At the HSE06-D3(BJ) on r2SCAN+rVV10 geometries level, a bilayer of PtSSe (Se-Pt-S from the bottom) on H-MoTe2 midway between AbA BcA and AbA CaB stacking (site order bottom to top, uppercase = anion, coherently strained layers) (remark: not checked against measurements; sensitive to the layer spacing, which this method didn't relax) shows a relative stacking energy (AbA BcA set to zero) of 45.18 meV per unit cell.